First-principles data

## bixbyite Y2O3, Fe_Y center, charge -2, spin 3/2, on the Y site with 6 O at a mean 2.28 Å, about C1 symmetry, nucleus: Y with 6 O at 2.25 to 2.36 Å, 3.2 Å from the atom with the most spin, mean of 2 alike
DD-PBE0 on HSE06 geometries results
remark: hardly checked against measurements for such a metal; the isotropic part lacks core polarization
A_iso(⁸⁹Y): 5.88 MHz
anisotropic ⁸⁹Y hyperfine parameter b (A∥ = a + 2b): 0.62 MHz